{"compound": "SrGa2O4", "space_group": "I-42d", "system": "neutral Sr vacancy, 28-atom cell", "method": "DFT-PBEsol", "net spin moment of the cell [μB]": 2, "largest spin moment on one atom [μB]": 0.182}
{"compound": "BaTiN2", "space_group": "P4/nmm", "system": "neutral N vacancy (4-fold site), 32-atom cell", "method": "optB88-vdW", "remark": "doubtful", "net spin moment of the cell [μB]": 0.110, "largest spin moment on one atom [μB]": 0.014}
{"compound": "double perovskite Bi₂MnNiO₆", "space_group": "P2₁/c, monoclinic", "system": "substitutional antimony on the bismuth site (Sb_Bi), 1 in 8", "method": "DFT-r2SCAN", "net spin moment of the cell [μB]": 20, "largest spin moment on one atom [μB]": 2.737}
{"compound": "Cu2ZnSnSe4", "space_group": "I-42m", "system": "Mn substituting for Cu, 1 in 8", "method": "DFT (LDA)", "remark": "doubtful: the moment doesn't fit the electron count, so bands are partly filled on this k-mesh", "net spin moment of the cell [μB]": 4.519, "largest spin moment on one atom [μB]": 4.217}